According to r²SCAN with HSE06's shift, melt-quenched amorphous magnesium hafnium aluminum oxide (Hf/(Mg+Hf+Al) = 0.35, Al/(Mg+Hf+Al) = 0.15) (remark: a learned potential made the glass) has a calculated Tauc gap energy E$_T$ of 5.51 eV and a refractive index n at λ = 633 nm of 1.860.
At the r²SCAN with HSE06's shift level, melt-quenched amorphous hafnium aluminum niobium oxide (Al/(Hf+Al+Nb) = 0.21, Nb/(Hf+Al+Nb) = 0.14) (remark: a learned potential made the glass) shows a calculated Tauc gap energy E$_T$ of 4.48 eV and a refractive index n at λ = 633 nm of 2.054.
According to r²SCAN with HSE06's shift, melt-quenched amorphous As-S-Ge (30 at.% S and 24 at.% Ge, balance As) (remark: a learned potential made the glass; this method failed a lab check: Tauc gap, between like materials) has a calculated Tauc gap energy E$_T$ of 1.22 eV.
At the r²SCAN with HSE06's shift level, amorphous Hf40La25Ta23Sr12 oxide (remark: a learned potential made the glass) shows a calculated Tauc gap energy E$_T$ of 5.21 eV and a refractive index n at λ = 633 nm of 2.034.
According to r²SCAN with HSE06's shift, amorphous Sn70Al16W14 oxide (remark: a learned potential made the glass) has a calculated Tauc gap energy E$_T$ of 3.30 eV and a refractive index n at λ = 633 nm of 2.012.
At the r²SCAN with HSE06's shift level, amorphous Zr69Si31 oxynitride with 13% N (remark: a learned potential made the glass) shows a calculated Tauc gap energy E$_T$ of 3.98 eV and a refractive index n at λ = 633 nm of 2.061.
According to r²SCAN with HSE06's shift, amorphous Bi44Hf28Te28 oxide (remark: a learned potential made the glass) has a calculated Tauc gap energy E$_T$ of 3.50 eV and a refractive index n at λ = 633 nm of 2.245.
At the r²SCAN with HSE06's shift level, melt-quenched amorphous Se-Ge-Te (40 at.% Ge and 8 at.% Te, balance Se) (remark: a learned potential made the glass; this method failed a lab check: Tauc gap, between like materials) shows a calculated Tauc gap energy E$_T$ of 1.04 eV.